- Ta3Nb4N7 (space group I4/mmm): PBEsol heat of formation -1.15 eV per atom
- Ge15Si (space group Fmm2): r²SCAN theoretical largest energy gap near the Fermi level 0.431 eV, theoretical E_gap (HOMO-LUMO) 0.431 eV
- CdSr2Ca2O5 (space group Cm): r²SCAN heat of formation -2.74 eV per atom
- HgZn7S7Te (space group Pm), neutral Zn vacancy (V_Zn) (site 1 of 7), simulation box of 32 atoms: r2SCAN+D3(BJ) (remark: doubtful: the moment doesn't fit the electron count, so bands are partly filled on this k-mesh) net magnetic moment of the simulation cell (spin only) 1.05 Bohr magnetons, largest atomic spin magnetic moment 0.183 Bohr magnetons
- (1 1 0)-oriented Cu5Al4 surface (space group I4/mmm), 11.1 Å thick: r²SCAN mean distance to the closest neighbouring atom 2.531 Å, film thickness measured between the outermost atomic centers 9.207 Å, minimum nearest-neighbour distance 2.502 Å
- (10-10)-oriented YAuIn surface (space group P-62m), 13.2 Å thick: r2SCAN+SOC vacuum work function 3.51 eV
- (1 0 1)-oriented NiCuIn4 surface (space group P4/mmm), 7.1 Å thick: HSE06 (remark: doubtful: it includes the strain energy of another functional's geometry) surface energy γ 0.86 J m⁻²
- Cu2ZnSnSe4 (space group I-42m): HISS theoretical largest energy gap near the Fermi level 1.007 eV, theoretical E_gap (HOMO-LUMO) 1.007 eV; vs expt.: Cu2ZnSnSe4 (kesterite, I-4): band gap = 1.0 eV (approximate value)
- SrCa2Ga2 (space group I4/mmm), (100) surface, 14.5 Å film: r2SCAN+SOC DOS near E_F (about ±0.2 eV) 0.724 states/eV per atom
- VPd3Te8 (space group C2/m), Br incorporated on the Te sublattice (Br_Te) (site 1 of 3), 1 of 24 replaced: r²SCAN (remark: not the ground state) lattice parameter along the a axis 11.04 Å, b-axis lattice constant 8.057 Å, unit cell dimension c 8.848 Å, ⟨d⟩ from the doped site to its 3 NNs 2.695 Å, relative change in volume per atom -0.057 %
- Ca2InBi5 (space group I4/mmm), neutral Ca-on-In antisite, 32-atom cell, from the pure elements: PBEsol defect formation energy -1.09 eV
- Nb14WPt (space group Cmmm), neutral Nb vacancy (V_Nb) (site 3 of 6), simulation box of 32 atoms: r2SCAN+D3(BJ) DOS near E_F (about ±0.4 eV) 0.976 states/eV per atom
- Ni2HfGe2 (space group P4/nmm), neutral Ni vacancy (4-fold site), 40-atom cell, from the pure elements: PBEsol defect formation energy 1.07 eV
- cubic Laves phase TaCr2, Mn incorporated on the Cr sublattice (Mn_Cr), 1 of 16 replaced: rSCAN (remark: doubtful: it includes the strain energy of another functional's geometry) ΔE_sub 0.06 eV
- Mn3Al10 (space group P6_3/mmc), Re incorporated on the Mn sublattice (Re_Mn), 1 of 6 replaced: r²SCAN ΔE_sub -0.17 eV
- VNi5As (space group P4/mmm): PBEsol+DMFT maximum PM-phase persistent d-shell moment 0.822 Bohr magnetons, largest instantaneous d-shell magnetic moment 2.031 Bohr magnetons, quasiparticle mass enhancement 1/Z 1.608